Simulation summary

| Compound | Space group | Method | Result |
|---|---|---|---|
| Tl4Ag2Hg5Te8 | P-1, no. 2 | r2SCAN+rVV10 | calculated density 8.65 g/cm3; E_compound − E_competing phases 24 meV/atom; cohesive energy Ec 2.28 eV per atom |
| YIn3O6 | Pmc21, no. 26 | r2SCAN meta-GGA | calculated density 6.90 g/cm3; E_compound − E_competing phases 65 meV/atom; cohesive energy Ec 5.13 eV per atom |
| Ag2Mg2SiO5 | Ibam, no. 72 | r2SCAN meta-GGA | calculated density 4.72 g/cm3; E_compound − E_competing phases 50 meV/atom; cohesive energy Ec 4.95 eV per atom |
| W2CuSn | Pm, no. 6 | r2SCAN meta-GGA | calculated density 11.88 g/cm3; E_compound − E_competing phases 80 meV/atom; cohesive energy Ec 5.69 eV per atom; Fermi-level density of states 0.31 per eV per atom |